HSE06 predicts that Li$_2$InGaSe$_2$Te$_2$ (Aem2) has a formation energy per atom of -0.85 eV per atom.